Simulation summary

r²SCAN predicts that the neutral C vacancy (V_C) in GeSi2C2Sn in I-4m2, No. 119 (pure-element reservoirs, 30-atom supercell) has a ΔE_f of 0.16 eV.